Calculated properties

Formula; System; Theory; Remark; E_B(Al 2p3/2) − E_B(substrate Al 2p3/2) [eV]
hydroxyl-covered (0001) face of alpha-Al2O3 bearing 15.3 bridged OH groups per square nanometre; "surface Al atom (bonded to 6 O, and to Al of the adsorbate; 3.1 Å below the adsorbate-free surface's top heavy atom) beside the adsorbed product of the step O-H* + (O)2AlEt* → (O)3Al* + C2H6 (earlier: AlEt3 monomer binds at O-H and loses Et as C2H6, then the grafted group loses Et as C2H6 to another O-H), θ = 0.73 nm⁻²"; HSE06 ΔSCF on r2SCAN+rVV10 geometries; "its lab check passed, but had no case like this; the product may have lower forms"; 0.10